formula & symmetry & system & functional & remark & result \\
\hline
dysprosium nickel silicide DyNi2Si2 & I4/mmm & - & hybrid DFT (HSE06) & - & density of states within about 0.2 eV of the Fermi energy 0.421 states/eV per atom; spin polarisation in the vicinity of the Fermi level -8.63 %; largest atomic spin magnetic moment 5.060 μ_B \\
Al$_4$SnSiTe$_2$ & I-4 & - & hybrid DFT (HSE06) & - & theoretical density 3.752 g/cm3; mean nearest-neighbour distance 2.543 angstrom; unit cell dimension a 6.077 angstrom; c lattice constant 12.22 angstrom; average bond length from Si to its 4 closest atoms 2.443 angstrom; average bond length from Sn to its 4 closest atoms 2.622 angstrom \\
cadmium mercury zinc sulfide CdHg$_3$Zn$_4$S$_8$ & P3m1 & neutral v$_{\mathrm{Zn}}$ center (site 4 of 4), 48-atom supercell, referenced to the pure elements & DFT (r2SCAN) & - & formation energy E$_f$ 4.15 eV \\
CdIn4Sb4S & R3m & (11-20) surface, 4.5 Å film & hybrid DFT (HSE06) & - & calculated direct band gap 1.996 eV \\
RhNiCuZn intermetallic & F-43m & Mn$_{\mathrm{Cu}}$ center, on 1 of 8 sublattice sites & DFT-PBEsol & - & density of states within about 0.4 eV of the Fermi energy 1.134 states/eV per atom; spin polarisation in the vicinity of the Fermi level 1.26 %; total magnetic moment per cell 4.247 μ_B; largest atomic spin magnetic moment 2.919 μ_B \\
PtAl$_3$ intermetallic & Pnma & (100)-oriented surface, 13.7 Å slab & HSE12s & - & density of states within about 0.2 eV of the Fermi energy 0.295 states/eV per atom \\
V$_4$AuSiC$_2$ & P-6m2 & (11-20)-oriented surface, 7.3 Å slab & rMS-RPBEl & doubtful: it includes the strain energy of another functional's geometry & E$_{surf}$ 2.61 J m⁻² \\
lutetium tantalum oxide LuTaO$_4$ & C2/m & N$_{\mathrm{O}}$ center (next to 1 Lu and 2 Ta), on 1 of 24 sublattice sites & DFT (r2SCAN) & - & substitutional energy 5.51 eV \\